Calculated properties

NbSSe in P-3m1
functional: rev-vdW-DF2
remark: doubtful
D(E) averaged from about 0.4 eV below to about 0.4 eV above EF: 0.709 states/eV per atom